DFT results

Task: estimate the scalar-relativistic MP2 result for the titanium–palladium neutral-atom pair in isolation (zero of energy at infinitely separated atoms, lowest electronic state obtained) (remark: not checked against measurements; far from CCSD(T), as second order isn't enough).
Answer: interaction energy ΔE_int at 1.4 Å 12.32 eV

Q: What does scalar-relativistic LDA give for the arsenic–ruthenium neutral-atom pair in isolation (zero of energy at infinitely separated atoms, lowest electronic state obtained) (remark: not checked against measurements)?
A: The interaction energy ΔE_int at 0.7 Å is 661.5 eV, the interaction energy ΔE_int at 0.8 Å is 403.4 eV, the interaction energy ΔE_int at 0.9 Å is 252.7 eV, the interaction energy ΔE_int at 1 Å is 158.7 eV, the interaction energy ΔE_int at 1.1 Å is 98.11 eV and the interaction energy ΔE_int at 1.2 Å is 59.23 eV.